Computed values

HSE06 hybrid DFT gives TlCuAsCl₆ (C2) a largest absolute integrated magnetization in any Cu atomic sphere of 0.64 μ_B.